First-principles data

BaPdSe2 (space group Cmcm, no. 63); r2SCAN+rVV10; bulk-to-shear modulus ratio 2.12; speed of sound (longitudinal) 3.42 km/s; transverse elastic wave velocity vt 1.84 km/s; average speed of sound 2.05 km/s; θ_Debye 201 K; minimum lattice thermal conductivity 0.43 W/(m K)
PbS3 (space group P21/m, no. 11); r2SCAN+rVV10; bulk-to-shear modulus ratio 1.60; speed of sound (longitudinal) 2.74 km/s; transverse elastic wave velocity vt 1.60 km/s; average speed of sound 1.77 km/s; θ_Debye 180 K; minimum lattice thermal conductivity 0.38 W/(m K)
ScRhZn11 (space group C2/m); r²SCAN (remark: metallic, and in good metals electrons carry most of the heat); bulk-to-shear modulus ratio 2.18; speed of sound (longitudinal) 4.77 km/s; transverse elastic wave velocity vt 2.54 km/s; average speed of sound 2.84 km/s; θ_Debye 345 K; minimum lattice thermal conductivity 0.91 W/(m K)
CaTa2O6 (space group Pnma); r²SCAN; bulk-to-shear modulus ratio 1.66; speed of sound (longitudinal) 5.87 km/s; transverse elastic wave velocity vt 3.39 km/s; average speed of sound 3.76 km/s; θ_Debye 484 K; minimum lattice thermal conductivity 1.3 W/(m K)
O22Sn5W8 (space group P63/m, no. 176); r2SCAN+U; bulk-to-shear modulus ratio 1.79; speed of sound (longitudinal) 3.93 km/s; transverse elastic wave velocity vt 2.22 km/s; average speed of sound 2.47 km/s; θ_Debye 307 K; minimum lattice thermal conductivity 0.81 W/(m K)
CuIr3Zn4 (space group I4/mmm, no. 139); r²SCAN (remark: metallic, and in good metals electrons carry most of the heat); bulk-to-shear modulus ratio 2.68; speed of sound (longitudinal) 4.65 km/s; transverse elastic wave velocity vt 2.32 km/s; average speed of sound 2.61 km/s; θ_Debye 327 K; minimum lattice thermal conductivity 0.92 W/(m K)
B3F3Li2O4 (space group P212121, no. 19); r²SCAN; bulk-to-shear modulus ratio 1.78; speed of sound (longitudinal) 5.30 km/s; transverse elastic wave velocity vt 3.00 km/s; average speed of sound 3.34 km/s; θ_Debye 449 K; minimum lattice thermal conductivity 1.3 W/(m K)
H2NaO4P (space group P21/c, no. 14); r²SCAN; bulk-to-shear modulus ratio 1.80; speed of sound (longitudinal) 5.14 km/s; transverse elastic wave velocity vt 2.90 km/s; average speed of sound 3.23 km/s; θ_Debye 441 K; minimum lattice thermal conductivity 1.3 W/(m K)
C9H12O5 (space group P-1); r2SCAN+rVV10; bulk-to-shear modulus ratio 2.05; speed of sound (longitudinal) 3.93 km/s; transverse elastic wave velocity vt 2.14 km/s; average speed of sound 2.38 km/s; θ_Debye 353 K; minimum lattice thermal conductivity 1.1 W/(m K)
Ti2TeS6 (space group C2/m); r2SCAN+rVV10; bulk-to-shear modulus ratio 1.72; speed of sound (longitudinal) 4.28 km/s; transverse elastic wave velocity vt 2.45 km/s; average speed of sound 2.72 km/s; θ_Debye 291 K; minimum lattice thermal conductivity 0.66 W/(m K)
RhPd5 (space group P4/mmm); r²SCAN (remark: metallic, and in good metals electrons carry most of the heat); bulk-to-shear modulus ratio 2.69; speed of sound (longitudinal) 4.90 km/s; transverse elastic wave velocity vt 2.44 km/s; average speed of sound 2.74 km/s; θ_Debye 332 K; minimum lattice thermal conductivity 0.90 W/(m K)
B4HoRh4 (space group P42/nmc, no. 137); r²SCAN (remark: metallic, and in good metals electrons carry most of the heat); bulk-to-shear modulus ratio 2.41; speed of sound (longitudinal) 6.22 km/s; transverse elastic wave velocity vt 3.21 km/s; average speed of sound 3.60 km/s; θ_Debye 474 K; minimum lattice thermal conductivity 1.4 W/(m K) [measured: longitudinal speed of sound 5.4 km/s (polycrystal, ultrasonic pulse echo)]
AuMgZn (space group Cmcm, no. 63); r²SCAN (remark: metallic, and in good metals electrons carry most of the heat); bulk-to-shear modulus ratio 2.56; speed of sound (longitudinal) 3.78 km/s; transverse elastic wave velocity vt 1.92 km/s; average speed of sound 2.15 km/s; θ_Debye 246 K; minimum lattice thermal conductivity 0.63 W/(m K)
Co3Ir3V2 (space group Pmmm, no. 47); r²SCAN (remark: metallic, and in good metals electrons carry most of the heat); bulk-to-shear modulus ratio 1.52; speed of sound (longitudinal) 5.68 km/s; transverse elastic wave velocity vt 3.37 km/s; average speed of sound 3.73 km/s; θ_Debye 478 K; minimum lattice thermal conductivity 1.3 W/(m K)
Ag2GeMgSe4 (space group I-4, no. 82); r2SCAN+rVV10; bulk-to-shear modulus ratio 4.37; speed of sound (longitudinal) 3.66 km/s; transverse elastic wave velocity vt 1.53 km/s; average speed of sound 1.73 km/s; θ_Debye 176 K; minimum lattice thermal conductivity 0.43 W/(m K)
AuInTb (space group P-62m, no. 189); r²SCAN (remark: metallic, and in good metals electrons carry most of the heat); bulk-to-shear modulus ratio 2.31; speed of sound (longitudinal) 3.60 km/s; transverse elastic wave velocity vt 1.88 km/s; average speed of sound 2.11 km/s; θ_Debye 221 K; minimum lattice thermal conductivity 0.51 W/(m K)
C2Cr3Ga (space group P63/mmc, no. 194); r²SCAN (remark: metallic, and in good metals electrons carry most of the heat); bulk-to-shear modulus ratio 2.27; speed of sound (longitudinal) 6.12 km/s; transverse elastic wave velocity vt 3.22 km/s; average speed of sound 3.60 km/s; θ_Debye 484 K; minimum lattice thermal conductivity 1.4 W/(m K)
C26H39Cl2N2O4Y (space group C2, no. 5); r2SCAN+rVV10; bulk-to-shear modulus ratio 2.55; speed of sound (longitudinal) 3.48 km/s; transverse elastic wave velocity vt 1.76 km/s; average speed of sound 1.98 km/s; θ_Debye 284 K; minimum lattice thermal conductivity 0.91 W/(m K)
CuGa3La2Zn4 (space group P-4m2, no. 115); r²SCAN (remark: metallic, and in good metals electrons carry most of the heat); bulk-to-shear modulus ratio 1.81; speed of sound (longitudinal) 4.50 km/s; transverse elastic wave velocity vt 2.54 km/s; average speed of sound 2.82 km/s; θ_Debye 314 K; minimum lattice thermal conductivity 0.74 W/(m K)
As2S3 (space group C2/m, no. 12); r2SCAN+rVV10; bulk-to-shear modulus ratio 1.31; speed of sound (longitudinal) 3.68 km/s; transverse elastic wave velocity vt 2.26 km/s; average speed of sound 2.49 km/s; θ_Debye 266 K; minimum lattice thermal conductivity 0.58 W/(m K) [measured: As2S3 (amorphous): longitudinal speed of sound 2.5 km/s, transverse speed of sound 1.49 km/s (290 K), Debye temperature 450 K (calorimetric, glass, from Cp-T curves up to Tg, ±50 K, heat capacity curves)]
B12Cs3H12I (space group R-3m, no. 166); r²SCAN; bulk-to-shear modulus ratio 1.62; speed of sound (longitudinal) 2.90 km/s; transverse elastic wave velocity vt 1.69 km/s; average speed of sound 1.88 km/s; θ_Debye 230 K; minimum lattice thermal conductivity 0.60 W/(m K)
RbEuIrH6 (space group F-43m); r²SCAN; bulk-to-shear modulus ratio 2.36; speed of sound (longitudinal) 3.10 km/s; transverse elastic wave velocity vt 1.61 km/s; average speed of sound 1.80 km/s; θ_Debye 225 K; minimum lattice thermal conductivity 0.62 W/(m K)
CuFO3V (space group P-1, no. 2); r²SCAN; bulk-to-shear modulus ratio 2.10; speed of sound (longitudinal) 6.38 km/s; transverse elastic wave velocity vt 3.44 km/s; average speed of sound 3.84 km/s; θ_Debye 516 K; minimum lattice thermal conductivity 1.5 W/(m K)
STe2Ti2 (space group P21/m, no. 11); r²SCAN (remark: metallic, and in good metals electrons carry most of the heat); bulk-to-shear modulus ratio 1.68; speed of sound (longitudinal) 3.91 km/s; transverse elastic wave velocity vt 2.25 km/s; average speed of sound 2.50 km/s; θ_Debye 260 K; minimum lattice thermal conductivity 0.57 W/(m K)
Pt5Ru (space group P4/mmm, no. 123); r²SCAN (remark: metallic, and in good metals electrons carry most of the heat); bulk-to-shear modulus ratio 3.17; speed of sound (longitudinal) 4.49 km/s; transverse elastic wave velocity vt 2.12 km/s; average speed of sound 2.38 km/s; θ_Debye 288 K; minimum lattice thermal conductivity 0.80 W/(m K)
C6H4Cu2N4S2 (space group P21/c, no. 14); r2SCAN+rVV10; bulk-to-shear modulus ratio 3.05; speed of sound (longitudinal) 3.53 km/s; transverse elastic wave velocity vt 1.68 km/s; average speed of sound 1.89 km/s; θ_Debye 241 K; minimum lattice thermal conductivity 0.70 W/(m K)
Ba3Lu2O11Zn5 (space group F-43m, no. 216); r²SCAN; bulk-to-shear modulus ratio 2.34; speed of sound (longitudinal) 4.98 km/s; transverse elastic wave velocity vt 2.60 km/s; average speed of sound 2.90 km/s; θ_Debye 355 K; minimum lattice thermal conductivity 0.95 W/(m K)
Bi3MnO7 (space group Pm, no. 6); r2SCAN+U; bulk-to-shear modulus ratio 1.85; speed of sound (longitudinal) 4.28 km/s; transverse elastic wave velocity vt 2.40 km/s; average speed of sound 2.67 km/s; θ_Debye 331 K; minimum lattice thermal conductivity 0.87 W/(m K)
Mg3PdGa (space group Pmmn); r²SCAN (remark: metallic, and in good metals electrons carry most of the heat); bulk-to-shear modulus ratio 2.27; speed of sound (longitudinal) 4.88 km/s; transverse elastic wave velocity vt 2.57 km/s; average speed of sound 2.87 km/s; θ_Debye 322 K; minimum lattice thermal conductivity 0.79 W/(m K)
PdCu5Si2 (space group Immm); r²SCAN (remark: metallic, and in good metals electrons carry most of the heat); bulk-to-shear modulus ratio 2.81; speed of sound (longitudinal) 5.44 km/s; transverse elastic wave velocity vt 2.67 km/s; average speed of sound 3.00 km/s; θ_Debye 388 K; minimum lattice thermal conductivity 1.1 W/(m K)
AlAu3Ca2 (space group Cm, no. 8); r²SCAN (remark: metallic, and in good metals electrons carry most of the heat); bulk-to-shear modulus ratio 3.35; speed of sound (longitudinal) 3.37 km/s; transverse elastic wave velocity vt 1.56 km/s; average speed of sound 1.75 km/s; θ_Debye 186 K; minimum lattice thermal conductivity 0.46 W/(m K)
As3W2 (space group C2/m, no. 12); r²SCAN (remark: metallic, and in good metals electrons carry most of the heat); bulk-to-shear modulus ratio 1.69; speed of sound (longitudinal) 4.79 km/s; transverse elastic wave velocity vt 2.75 km/s; average speed of sound 3.06 km/s; θ_Debye 351 K; minimum lattice thermal conductivity 0.85 W/(m K)